Simulation summary

According to DFT-r2SCAN, a Zn atom (bonded to 4 O; 2.57 Å from the defect) at interstitial H (charge -1; as a hydroxyl; nearest metals In at 2.6 Å, Zn at 2.6 Å, In at 2.7 Å, In at 2.8 Å and Zn at 2.9 Å) in amorphous In-Ga-Zn oxide (In:Ga:Zn = 10:1:1) (remark: such values missed their lab check; a learned potential made the glass; it may ionize in a larger cell; metals trap two of the electrons, and in HSE06 such forms are almost never as stable as charge +1) has a quadrupole coupling C_Q of ⁶⁷Zn of -17.5 MHz and a field-gradient asymmetry η of 0.77.
According to B2GP-PLYP-D3(BJ)//ωB97X-D3(BJ), gaseous Ru(iPrCp)⁻ (triplet, anion of: (isopropylcyclopentadienyl)ruthenium) (remark: a ground state's spin is unsure) has an electronic energy of the quintet relative to the triplet of 0.18 eV.
At the ωB97M-V//ωB97X-D3(BJ) level, gaseous SnMe2(NCO) (name: (isocyanato)dimethyltin) (remark: not checked against measurements) shows an adiabatic ionization energy of 6.96 eV.
At the rev-vdW-DF2 level, CH2CHCHCH(ads) on Ru(10-15) shows a net Bader charge on the adsorbate of -0.77 e, a work function change on adsorption (one adsorbate per 1.35 nm²) of -0.37 eV and a highest harmonic wavenumber of the adsorbate of 3045 cm-1.
At the r2SCAN+rVV10//rev-vdW-DF2 level, cyclo[CCCHCHCHCH]* -> cyclo[CCCCHCHCH]* + H* on Al-terminated RuAl(100) (remark: not checked against measurements) shows a reaction energy (each species adsorbed separately) of 0.70 eV.
At the DFT-HSE06 level, N on O's site in monoclinic HfO2 [P21/c] (charge 0, spin 1/2, on the O site with 3 Hf at a mean 2.08 Å, about C1 symmetry, nucleus: O with 3 Hf at 2.03 to 2.15 Å, 2.78 Å from the atom with the most spin) (remark: this charge is never the stable one) shows an isotropic ¹⁷O hyperfine coupling a of -11.7 MHz, an axial ¹⁷O hyperfine coupling b (A∥ = a + 2b) of -5.46 MHz, a quadrupole coupling eQVzz/h of ¹⁷O of 0.94 MHz, a field-gradient asymmetry η of 0.76, a net spin on the atom (in its Voronoi cell) of 0.032 electrons and a net s spin on the atom (in its PAW sphere) of 0.002 electrons.
At the scalar-relativistic r2SCAN level, the isolated neutral Mn–Br diatomic system (lowest electronic state found, spin-unrestricted) shows an expectation value of S² (2 Å apart) of 12.01.
According to r2SCAN molecular dynamics, the Si PKA in SiO2 (α-quartz structure, bonded to 4 O, 180-atom cell at 0 K, kicked along [0.5 0.5 -1 -0.51], 36° from pointing at a bonded neighbour, on a line that passes 0.7 Å from the O atom 3.4 Å ahead) (remark: this method missed its lab check in oxides) has a threshold displacement energy (for any lasting damage) of 37.4 eV and a threshold displacement energy (for a Frenkel pair, not necessarily of the struck atom) of 41.0 eV.
According to a collision-limit estimate on CCSD(T)//PBE0-D3(BJ) with Lindemann falloff, the gas-phase reaction WO2I → WOI + O (remark: not checked against measurements) has a log10 of an upper bound on the rate constant in s⁻¹ (300 °C, in 100 Pa of N2) of -47.7.
According to BEEF-vdW on rescaled rev-vdW-DF2 geometries, I in place of one Ni atom 2.1 Å below the Al/Ni-terminated NiAl(110) surface (remark: the same calculation in rev-vdW-DF2 missed its lab check on pure metals; metastable, as a structure with a displaced host atom lies over 1 eV lower) has a substitution energy (I taken from gaseous HI minus ½ H2, Ni returned to ferromagnetic solid Ni) of 5.13 eV and a segregation energy (from the like site 4.2 Å deep, negative if this site is favored) of -1.10 eV.
According to RPBE//rev-vdW-DF2, the bond scission of adsorbed Ta(C2H5)Cl4 that gives TaCl4* and C2H5* on the Al-terminated (110) surface of Al3Ta (remark: this method puts whole depositions too far uphill; the program warned about an electronic state) has a reaction energy (each species adsorbed separately) of -0.93 eV.
According to DFT-HSE06, interstitial Ni in BN [F-43m] (charge +2, 2 unpaired electrons) has a distance from Ni to B (the 4 nearest B) of 1.79 Å, a stretching force constant between Ni and B (the 4 nearest B) of 20.3 eV/Å², a distance from Ni to N (the 6 nearest N) of 1.89 Å and a stretching force constant between Ni and N (the 6 nearest N) of 14.9 eV/Å².
At the DLPNO-CCSD(T)/CBS//B3LYP-D4 plus ωB97M-V/SMD solvation level, Si–O bond scission in Si(OH)2F-OSiH3, a molecular model of SiO2, via acidic hydrolysis with H3O⁺ in water (1 further explicit water, etchant at 1 mol/L, associative path) (remark: this method missed its lab check; a structure keeps a stray imaginary mode; with so few waters the separated reactants lie too high, so the etchant seems too reactive) shows a Gibbs energy barrier at 25 °C (largest rise from the reactants or any minimum reached first) of 86.0 kJ/mol and a log10 of the Eyring rate per bond in s⁻¹ (25 °C, 1 mol/L of etchant) of -2.3.
According to DD-PBE0 on HSE06 geometries, As on N's site in β-Si3N4 [P63/m] (charge -3, spin 1/2, on the N site with 3 Si at a mean 1.74 Å, about C1 symmetry, nucleus: Si with 4 N at 1.71 to 1.75 Å, 3.44 Å from the atom with the most spin) (remark: this charge is never the stable one; the isotropic part lacks core polarization) has an isotropic ²⁹Si hyperfine coupling a of -12.4 MHz and an axial ²⁹Si hyperfine coupling b (A∥ = a + 2b) of -1.18 MHz.
According to PBEsol on r2SCAN+rVV10 geometries, the Ruddlesden–Popper (RP) compound Sr4Ti3O10 ((001) film clamped to the lattice of SrRuO3, space group I4/mmm, the ideal Ruddlesden-Popper cell's axes a ≤ b) (remark: this method missed its lab check) has an optical permittivity along a of 5.74, an optical permittivity along b of 5.74 and an optical permittivity along c of 5.52.
According to ωB97M-V//ωB97X-D3(BJ), gaseous PtO(OH)⁻ (triplet, anion of: hydroxooxoplatinum) (remark: the singlet is spin-contaminated, so the true gap is probably about twice this) has an electronic energy of the singlet relative to the triplet of 0.32 eV.
At the r2SCAN+rVV10 level, HfO2 in the tetragonal P42/nmc structure with Nd replacing 6.25% of the cations, charge-balanced by vacancies on 1.56% of the O sites (clamped to the polar phase's (001) plane at -2% biaxial strain, in its own lowest orientation, one quasi-random Hf30Nd2O63 cell) (remark: the tetragonal cell is distorted, and is tetragonal only on average) shows an effective coordination number of Nd of 7.8, a mean bond length of Nd of 2.386 Å, an effective coordination number of Hf of 6.7, a mean bond length of Hf of 2.122 Å, an effective coordination number of O of 3.4 and a mean bond length of O of 2.133 Å.
At the r2SCAN+rVV10 level, one Kr atom on free-standing monolayer h-BN with a four-atom hole (one N and its three neighbours) whose 6 rim atoms are replaced by O (remark: r2SCAN+rVV10 missed its lab check on the few such cases measured) shows an energy relative to the free gas (at the transition state for passing through) of 2.01 eV, an adsorption energy (in its physisorption well, negative if bound) of -0.155 eV and a barrier to pass through the sheet from its physisorption well of 2.16 eV.
At the DFT-HSE06 level, Fe substituting for Al in α-Al2O3 [#167] (charge +2, spin 3/2, about C3 symmetry, nucleus: O with 3 Al at 1.90 to 2.03 Å and 1 Fe at 1.91 Å, 1.91 Å from the atom with the most spin, mean of 3 alike) shows an isotropic ¹⁷O hyperfine coupling a of -2.55 MHz, an axial ¹⁷O hyperfine coupling b (A∥ = a + 2b) of 4.37 MHz, a quadrupole coupling eQVzz/h of ¹⁷O of -5.70 MHz, a field-gradient asymmetry η of 0.53, a net spin on the atom (in its Voronoi cell) of -0.043 electrons and a net p spin on the atom (in its PAW sphere) of -0.042 electrons.
At the RPBE//rev-vdW-DF2 level, Ir(211) with adsorbed cyclo-CCCH2CH2CCH(O)CH2CH2 (remark: the same calculation in rev-vdW-DF2 missed its lab check) shows a formation energy (against H2O(g), CH4(g) and H2(g)) of 10.31 eV.
According to r2SCAN+rVV10, the etch step *Ga + *OH + HCl(g) → *Ga-Cl + H2O(g) (HCl turning OH into H2O) on GaN(0001), with OH on three in four of the top Ga atoms and H2O on the rest (1.05 nm² cell) (remark: other bonds change too; the polar slab has an unscreened field; the saddle covers only a later part of the step; the saddle may be that of another motion; the surface is metastable, as it has a lower form) has a Ga-Cl distance at the transition state (a bond that the reaction forms) of 3.51 Å, a O-H distance at the transition state (a bond that the reaction forms) of 1.01 Å, a Cl-H distance at the transition state (a bond that the reaction breaks) of 1.94 Å, a O-Ga distance at the transition state (a bond that the reaction breaks) of 1.92 Å and a lower bound on the transition state's imaginary frequency of 56 cm-1.
According to ωB97M(2)//PBE0-D3(BJ), the gas-phase reaction TaF5 + SiH4 → TaHF4 + SiH3F (remark: not checked against measurements) has an activation enthalpy at 298 K (one step, from separated reactants) of 69.4 kJ/mol.
According to r2SCAN with HSE06 band edges, the Mo interstitial in rutile TiO2 [#136] (with the pure elements as reservoirs) (remark: a lower state may be missing; an unsure finite-size correction; not checked against measurements) has a formation energy with Fermi level in mid gap of -3.48 eV and a most stable charge with Fermi level in mid gap of 6 e.
According to scalar-relativistic LDA, the isolated neutral Ar–Co diatomic system (lowest electronic state found, relative to the separate atoms) (remark: not checked against measurements) has an interaction energy (0.2 Å apart) of 9197.2 eV, an interaction energy (0.25 Å apart) of 5741.0 eV, an interaction energy (0.3 Å apart) of 3727.3 eV, an interaction energy (0.35 Å apart) of 2493.6 eV, an interaction energy (0.4 Å apart) of 1730.6 eV and an interaction energy (0.45 Å apart) of 1246.9 eV.